Calculated properties

## single Rh adatom atop a coherently strained Co monolayer on Rh(111)
PBEsol results
remark: a lower site may have been missed; the added element's arrangement is assumed
E_hcp − E_fcc: -0.194 eV

## single Al atom adsorbed on the Au(111) surface at a biaxial tensile strain of 3%
r2SCAN+rVV10 results
E_hcp − E_fcc: 0.008 eV